Simulation summary

Formula; Symmetry; System; Method; Remark; Result
BaSr2O3; Immm, orthorhombic; -; PBEsol; -; ΔEf -2.56 eV per atom
Ti3Sn; Pm-3n; -; MS2; doubtful: it includes the strain energy of another functional's geometry; ΔEf -0.35 eV per atom
Mg3Y2Hf; P4/mmm, tetragonal; -; MACE-MPA-0 (machine-learned potential); -; wavenumber of the lowest-lying optical phonon at the Brillouin zone centre (negative if imaginary) 77.88 1/cm
YRhSe; F-43m, cubic; -; PBEsol; -; volume per atom 20.2 A^3/atom
AlGa2NAs2; Imm2, orthorhombic; +1.5% uniaxial strain along [100]; GAM; without LO-TO splitting; top zone-centre optical mode 434 1/cm
SnGe3O4; R3; -; PET-OMat-S (machine-learned potential); -; "highest Γ-point phonon frequency of the simulation cell 454.5 1/cm; formation energy referenced to the P213 phases of SnO and GeO -9.865 meV per atom"
Mo2InC; P-6m2, hexagonal; -; HSE06; -; ΔEf 0.13 eV per atom
ScVSi; P4/nmm, tetragonal; -; PBEsol; -; net magnetization 0.11 μ_B/atom
Ba4Y3LuO10; Cm; -1% biaxial strain in the (010) plane; r²SCAN; without LO-TO splitting; top zone-centre optical mode 671 1/cm
MoW3; Immm, orthorhombic; -; EAM (force field); -; wavenumber of the lowest-lying optical phonon at the Brillouin zone centre (negative if imaginary) 136.3 1/cm
Ga5AlN6; P3m1, trigonal; -; r²SCAN; -; "unit-cell parameter a 3.170 Å; lattice parameter c 15.46 Å; crystallographic density Dx 5.673 g cm⁻³; mean distance to the closest neighbouring atom 1.930 Å"
SrCaPb2TeS3; Pm, monoclinic; on the lattice of SrCaSn2TeS3; LC-ωPBE; -; calculated energy gap 6.33 eV
Cu3Co; Pmmm, orthorhombic; -; PBEsol; doubtful; net magnetization 0.37 μ_B/atom
RbNaMgCl4; I4mm; -; r²SCAN; without LO-TO splitting; top zone-centre optical mode 304 1/cm
Li3Pb; Fm-3m; at 3 GPa; r²SCAN; -; wavenumber of the lowest-lying optical phonon at the Brillouin zone centre (negative if imaginary) 223.0 1/cm
cinnabar-type CdTe; -; +1% uniaxial strain along [1-100], other dimensions held; PBEsol; -; "E_strain 0.434 meV per atom; axial stress under uniaxial loading (tensile positive) 0.658 GPa"